Bi2(SO4)3 [C2/c] / r2SCAN / 6s orbital population per Bi atom (occupied states) 1.9 / occupied Bi 6s band center relative to the valence band maximum -7.87 eV / 6p orbital population per Bi atom (occupied states) 1.1 / occupied Bi 6p band center relative to the valence band maximum -5.28 eV / 3p orbital population per S atom (occupied states) 1.2 / occupied S 3p band center relative to the valence band maximum -6.10 eV
K14ZnGe16 [Pmn21] / r2SCAN / 4p orbital population per Ge atom (occupied states) 3.0 / occupied Ge 4p band center relative to the valence band maximum -1.69 eV
Au7GaSn2Sb2 [I4/mmm] / r2SCAN / 5d orbital population per Au atom (occupied states) 9.6 / centroid of the occupied Au 5d PDOS (EF = 0) -4.92 eV / 4s orbital population per Ga atom (occupied states) 1.5 / centroid of the occupied Ga 4s PDOS (EF = 0) -6.22 eV / 4p orbital population per Ga atom (occupied states) 2.4 / centroid of the occupied Ga 4p PDOS (EF = 0) -4.27 eV
ZrIr4Zn2Sn [P4/mmm] / r2SCAN / 5s orbital population per Sn atom (occupied states) 1.3 / centroid of the occupied Sn 5s PDOS (EF = 0) -9.26 eV / 5p orbital population per Sn atom (occupied states) 2.9 / centroid of the occupied Sn 5p PDOS (EF = 0) -5.06 eV
Ni15Ge4Si [P4/mmm] / r2SCAN / 3p orbital population per Si atom (occupied states) 3.0 / centroid of the occupied Si 3p PDOS (EF = 0) -5.11 eV
ZrRuIrSn [I-4m2] / r2SCAN / 4d orbital population per Zr atom (occupied states) 3.0 / centroid of the occupied Zr 4d PDOS (EF = 0) -3.26 eV / 4d orbital population per Ru atom (occupied states) 7.5 / centroid of the occupied Ru 4d PDOS (EF = 0) -2.32 eV / 5d orbital population per Ir atom (occupied states) 8.1 / centroid of the occupied Ir 5d PDOS (EF = 0) -3.24 eV
BiFe(SeO3)3 [P212121] / r²SCAN+U / 4p orbital population per Se atom (occupied states) 2.1 / occupied Se 4p band center relative to the valence band maximum -4.70 eV / 2p orbital population per O atom (occupied states) 4.9 / occupied O 2p band center relative to the valence band maximum -2.69 eV
Ag3Pb2PaSe6 [C2/m] / r²SCAN+rVV10 / 5f orbital population per Pa atom (occupied states) 1.7 / occupied Pa 5f band center relative to the valence band maximum -1.41 eV / 4p orbital population per Se atom (occupied states) 4.6 / occupied Se 4p band center relative to the valence band maximum -2.77 eV
Sr2MgIr4Ga3 [P-4m2] / r2SCAN / 5d orbital population per Ir atom (occupied states) 8.4 / centroid of the occupied Ir 5d PDOS (EF = 0) -2.05 eV / 4s orbital population per Ga atom (occupied states) 1.3 / centroid of the occupied Ga 4s PDOS (EF = 0) -6.78 eV / 4p orbital population per Ga atom (occupied states) 2.3 / centroid of the occupied Ga 4p PDOS (EF = 0) -3.07 eV
Ba6Ag5Au [Cmmm] / r2SCAN / 5p orbital population per Ba atom (occupied states) 6.0 / centroid of the occupied Ba 5p PDOS (EF = 0) -14.39 eV / 4d orbital population per Ag atom (occupied states) 9.9 / centroid of the occupied Ag 4d PDOS (EF = 0) -4.91 eV / 5d orbital population per Au atom (occupied states) 9.9 / centroid of the occupied Au 5d PDOS (EF = 0) -4.48 eV
CsBaAcCl6 [P-31c] / r²SCAN+rVV10 / 5p orbital population per Cs atom (occupied states) 6.0 / occupied Cs 5p band center relative to the valence band maximum -5.45 eV / 5p orbital population per Ba atom (occupied states) 6.0 / occupied Ba 5p band center relative to the valence band maximum -10.10 eV / 6d orbital population per Ac atom (occupied states) 1.6 / 5f orbital population per Ac atom (occupied states) 0.5
BaPt2Zn4 [P42/mnm] / r2SCAN / 5p orbital population per Ba atom (occupied states) 6.0 / centroid of the occupied Ba 5p PDOS (EF = 0) -13.39 eV / 5d orbital population per Pt atom (occupied states) 9.4 / centroid of the occupied Pt 5d PDOS (EF = 0) -3.20 eV / 3d orbital population per Zn atom (occupied states) 10 / centroid of the occupied Zn 3d PDOS (EF = 0) -7.45 eV
Sr2AsI [R-3m] / r²SCAN+rVV10 / 4s orbital population per As atom (occupied states) 1.8 / occupied As 4s band center relative to the valence band maximum -8.67 eV / 4p orbital population per As atom (occupied states) 5.0 / occupied As 4p band center relative to the valence band maximum -0.56 eV / 5p orbital population per I atom (occupied states) 5.7 / occupied I 5p band center relative to the valence band maximum -3.75 eV
ZnScInS3 [Cmcm] / r2SCAN / 3p orbital population per S atom (occupied states) 4.9 / occupied S 3p band center relative to the valence band maximum -2.93 eV
Pd5PbSi [P4/mmm] / r2SCAN / 3p orbital population per Si atom (occupied states) 2.7 / centroid of the occupied Si 3p PDOS (EF = 0) -4.21 eV
scheelite-type NdAsO4 / r2SCAN / 2p orbital population per O atom (occupied states) 4.9 / occupied O 2p band center relative to the valence band maximum -2.09 eV
Ba2Hg3Pd7O14 [C2/m] / r2SCAN / 2p orbital population per O atom (occupied states) 4.9 / centroid of the occupied O 2p PDOS (EF = 0) -4.13 eV
SrBiPtO6 [P312] / r2SCAN / 6s orbital population per Bi atom (occupied states) 1.1 / centroid of the occupied Bi 6s PDOS (EF = 0) -8.99 eV / 6p orbital population per Bi atom (occupied states) 1.1 / centroid of the occupied Bi 6p PDOS (EF = 0) -4.34 eV / 5d orbital population per Pt atom (occupied states) 7.2 / centroid of the occupied Pt 5d PDOS (EF = 0) -4.44 eV
Li4Pa3PuSe8 [R-3m] / r2SCAN / 4p orbital population per Se atom (occupied states) 4.6 / occupied Se 4p band center relative to the valence band maximum -3.74 eV
V4C3As [P63/mmc] / r2SCAN / 3d orbital population per V atom (occupied states) 3.8 / centroid of the occupied V 3d PDOS (EF = 0) -3.26 eV / 2p orbital population per C atom (occupied states) 3.3 / centroid of the occupied C 2p PDOS (EF = 0) -4.51 eV / 4s orbital population per As atom (occupied states) 1.6 / centroid of the occupied As 4s PDOS (EF = 0) -12.02 eV
Cs2NaRhCl6 [Fm-3m] / r²SCAN+rVV10 / 5p orbital population per Cs atom (occupied states) 6.0 / occupied Cs 5p band center relative to the valence band maximum -6.48 eV / 4d orbital population per Rh atom (occupied states) 7.6 / occupied Rh 4d band center relative to the valence band maximum -1.95 eV / 3p orbital population per Cl atom (occupied states) 5.6 / occupied Cl 3p band center relative to the valence band maximum -2.22 eV
ScPt5 [Cmmm] / r2SCAN / 3d orbital population per Sc atom (occupied states) 1.8 / centroid of the occupied Sc 3d PDOS (EF = 0) -3.27 eV / 5d orbital population per Pt atom (occupied states) 9.0 / centroid of the occupied Pt 5d PDOS (EF = 0) -3.39 eV
C14H11GdN2O11 [P-1] / r²SCAN+rVV10 / 4f orbital population per Gd atom (occupied states) 7.0 / occupied Gd 4f band center relative to the valence band maximum -2.25 eV / 2p orbital population per C atom (occupied states) 2.5 / occupied C 2p band center relative to the valence band maximum -5.10 eV / 2p orbital population per O atom (occupied states) 4.8 / occupied O 2p band center relative to the valence band maximum -3.12 eV
AuTiF6 [C2/m] / r²SCAN+U+rVV10 / 5d orbital population per Au atom (occupied states) 9.1 / occupied Au 5d band center relative to the valence band maximum -2.06 eV / 3d orbital population per Ti atom (occupied states) 1.7 / occupied Ti 3d band center relative to the valence band maximum -4.52 eV / 2p orbital population per F atom (occupied states) 5.5 / occupied F 2p band center relative to the valence band maximum -3.69 eV